- Tm2BiO2 (102) [I4/mmm, tetragonal]: DFT-r2SCAN γ_surf 0.93 J/m^2
- VWC [P21212], (112) surface: DFT-r2SCAN γ_surf 3.15 J/m^2
- Ag2Zn2ThSiO4(AsO4)2 (130) [C2/c, monoclinic]: DFT-r2SCAN (remark: perhaps lowered by a distortion) γ_surf 0.63 J/m^2
- Sr3LaAgMn2O9 (2-1-11) [P3, trigonal]: r²SCAN+U γ_surf 1.18 J/m^2